Q: What does r2SCAN+rVV10 give for C5H5N9 (space group P-1)?
A: The mean Bader charge (C) is 0.53 e, the mean Bader charge (H) is 0.23 e and the mean Bader charge (N) is -0.43 e.

Q: What does r2SCAN+rVV10 give for BaSrPd (space group P3m1)?
A: The mean Bader charge (Ba) is 0.87 e, the mean Bader charge (Sr) is 0.88 e and the mean Bader charge (Pd) is -1.75 e.

Task: estimate the r2SCAN+U result for K3Sc2MoO6 (space group C2/m).
Answer: mean Bader charge (K) 0.81 e, mean Bader charge (Sc) 2.06 e, mean Bader charge (Mo) 1.86 e and mean Bader charge (O) -1.40 e

Task: estimate the r2SCAN meta-GGA result for Sc2Ni4Ga3 (space group Cmce).
Answer: mean Bader charge (Sc) 1.58 e, mean Bader charge (Ni) -0.70 e and mean Bader charge (Ga) -0.11 e

Task: estimate the r2SCAN meta-GGA result for Sc2Mn4Al3C3 (space group C2/c).
Answer: mean Bader charge (Sc) 1.61 e, mean Bader charge (Mn) 0.44 e, mean Bader charge (Al) -0.14 e and mean Bader charge (C) -1.52 e

Task: estimate the r2SCAN meta-GGA result for Ca3Zn2Al9 (space group Immm).
Answer: mean Bader charge (Ca) 1.30 e, mean Bader charge (Zn) -0.89 e and mean Bader charge (Al) -0.24 e

Q: What does r2SCAN meta-GGA give for Zr3Cu2Zn7 (space group R-3m)?
A: The mean Bader charge (Zr) is 1.29 e, the mean Bader charge (Cu) is -0.47 e and the mean Bader charge (Zn) is -0.42 e.

Task: estimate the r2SCAN meta-GGA result for Zn2GaAl4 (space group R-3m).
Answer: mean Bader charge (Zn) -0.37 e, mean Bader charge (Ga) -0.39 e and mean Bader charge (Al) 0.28 e

Q: What does r2SCAN meta-GGA give for La2PdGe3 (space group Imm2)?
A: The mean Bader charge (La) is 1.53 e, the mean Bader charge (Pd) is -0.92 e and the mean Bader charge (Ge) is -0.72 e.

Task: estimate the r2SCAN meta-GGA result for TiVAl2 (space group I4/mmm).
Answer: mean Bader charge (Ti) 0.88 e, mean Bader charge (V) 0.11 e and mean Bader charge (Al) -0.50 e

Q: What does r2SCAN meta-GGA give for Ag2GaAl2 (space group P-3m1)?
A: The mean Bader charge (Ag) is -0.39 e, the mean Bader charge (Ga) is 0.09 e and the mean Bader charge (Al) is 0.35 e.

Task: estimate the r2SCAN meta-GGA result for TaNbCo2Sn2 (space group Pm).
Answer: mean Bader charge (Ta) 1.19 e, mean Bader charge (Nb) 1.13 e, mean Bader charge (Co) -1.06 e and mean Bader charge (Sn) -0.10 e

Q: What does r2SCAN+rVV10 give for thulium tritelluride (space group Cmcm)?
A: The mean Bader charge (Tm) is 1.75 e and the mean Bader charge (Te) is -0.58 e.

Task: estimate the r2SCAN+rVV10 result for C14H10O10 (space group P-1).
Answer: mean Bader charge (C) 0.48 e, mean Bader charge (H) 0.54 e and mean Bader charge (O) -1.21 e

Q: What does r2SCAN+rVV10 give for Sb3AsTe6 (space group P21/m)?
A: The mean Bader charge (Sb) is 0.60 e, the mean Bader charge (As) is 0.13 e and the mean Bader charge (Te) is -0.32 e.

Task: estimate the r2SCAN meta-GGA result for Hf2TiNi2Pd2As4 (space group Pm).
Answer: mean Bader charge (Hf) 1.73 e, mean Bader charge (Ti) 1.44 e, mean Bader charge (Ni) -0.22 e, mean Bader charge (Pd) -0.50 e and mean Bader charge (As) -0.86 e

Q: What does r2SCAN+rVV10 give for Ba6AuBi2I3 (space group C2/m)?
A: The mean Bader charge (Ba) is 1.31 e, the mean Bader charge (Au) is -1.70 e, the mean Bader charge (Bi) is -1.80 e and the mean Bader charge (I) is -0.86 e.

Task: estimate the r2SCAN+U result for TlMnF4·H2O (space group C2/c).
Answer: mean Bader charge (Tl) 0.91 e, mean Bader charge (Mn) 2.03 e, mean Bader charge (O) -1.24 e, mean Bader charge (H) 0.64 e and mean Bader charge (F) -0.74 e

Q: What does r2SCAN meta-GGA give for ordered Ga0.75Al0.25P (space group P-43m)?
A: The mean Bader charge (Ga) is 0.91 e, the mean Bader charge (Al) is 2.19 e and the mean Bader charge (P) is -1.23 e.

Task: estimate the r2SCAN meta-GGA result for Ho3Co2Ge3 (space group Cmcm).
Answer: mean Bader charge (Ho) 1.51 e, mean Bader charge (Co) -0.54 e and mean Bader charge (Ge) -1.15 e

Task: estimate the r2SCAN meta-GGA result for Cs2SrCd2O4 (space group C2/m).
Answer: mean Bader charge (Cs) 0.80 e, mean Bader charge (Sr) 1.58 e, mean Bader charge (Cd) 1.05 e and mean Bader charge (O) -1.32 e

Task: estimate the r2SCAN+rVV10 result for K2Bi2SnS6 (space group C2/m).
Answer: mean Bader charge (K) 0.82 e, mean Bader charge (Bi) 1.37 e, mean Bader charge (Sn) 1.71 e and mean Bader charge (S) -1.02 e

Task: estimate the r2SCAN meta-GGA result for Pd9Cu2Te (space group P4/mmm).
Answer: mean Bader charge (Pd) -0.11 e, mean Bader charge (Cu) 0.31 e and mean Bader charge (Te) 0.39 e

Task: estimate the r2SCAN meta-GGA result for Cr2TiTe4 (space group Cm).
Answer: mean Bader charge (Cr) 0.96 e, mean Bader charge (Ti) 1.43 e and mean Bader charge (Te) -0.84 e

Q: What does r2SCAN meta-GGA give for A15 tantalum metal?
A: The mean Bader charge (Ta) is 0.00 e.

Task: estimate the r2SCAN+U+rVV10 result for K3Cr2Cl7 (space group I4/mmm).
Answer: mean Bader charge (K) 0.88 e, mean Bader charge (Cr) 1.38 e and mean Bader charge (Cl) -0.77 e

Task: estimate the r2SCAN meta-GGA result for ScNiRhGe3 (space group I4/mmm).
Answer: mean Bader charge (Sc) 1.64 e, mean Bader charge (Ni) -0.64 e, mean Bader charge (Rh) -0.71 e and mean Bader charge (Ge) -0.10 e

Q: What does r2SCAN meta-GGA give for Sr2AcRuO6 (space group P21/c)?
A: The mean Bader charge (Sr) is 1.61 e, the mean Bader charge (Ac) is 2.21 e, the mean Bader charge (Ru) is 2.15 e and the mean Bader charge (O) is -1.26 e.

Task: estimate the r2SCAN meta-GGA result for Co4Ga3Ge (space group R3).
Answer: mean Bader charge (Co) -0.20 e, mean Bader charge (Ga) 0.27 e and mean Bader charge (Ge) -0.03 e

Task: estimate the r2SCAN meta-GGA result for Sr3Au2Sn (space group P4/mmm).
Answer: mean Bader charge (Sr) 1.34 e, mean Bader charge (Au) -1.34 e and mean Bader charge (Sn) -1.35 e

Task: estimate the r2SCAN meta-GGA result for Ti2NiSb2 (space group P63/mmc).
Answer: mean Bader charge (Ti) 1.28 e, mean Bader charge (Ni) -0.58 e and mean Bader charge (Sb) -0.99 e

Task: estimate the r2SCAN+rVV10 result for K3MgIn3Cl8 (space group R-3m).
Answer: mean Bader charge (K) 0.85 e, mean Bader charge (Mg) 1.74 e, mean Bader charge (In) 0.78 e and mean Bader charge (Cl) -0.83 e